Simulation summary

Al₂As₂InN (P3m1); DFT (r2SCAN); formation energy -0.32 eV/atom
Ag₄Si₃ (I4mm); MACE-MPA-0 (machine-learned potential); formation energy 0.28 eV/atom
HgPb₂S₃ (Immm); PET-OMat-S (machine-learned potential); formation energy -0.33 eV/atom
Ag₂AuIn (P4/mmm); rSCAN (remark: doubtful: it includes the strain energy of another functional's geometry); formation energy -0.11 eV/atom